{"compound": "Si0.5Ge0.5(100)-(2×1), with one H on each dimer atom", "system": "etch step (*GeH)(*Si)2SiH + HCl(g) → (*GeH)(*Si)SiHCl + *SiH (HCl breaking the Si-Si back bond), at the Si that starts bonded to H at 1.49, Si at 2.35, Si at 2.36 and Ge at 2.46 Å, whose 2.36 Å bond breaks, 1.22 nm² cell", "method": "r2SCAN+rVV10", "remark": "one random arrangement of the alloy", "Si-Cl distance at the transition state (a bond that the reaction forms) [Å]": 2.85, "Si-H distance at the transition state (a bond that the reaction forms) [Å]": 1.68, "scissile Cl–H bond length in the transition structure [Å]": 1.94, "TS bond distance of the Si–Si bond cleaved in the reaction [Å]": 2.75, "lower bound on the imaginary frequency of the transition state [cm⁻¹]": 368}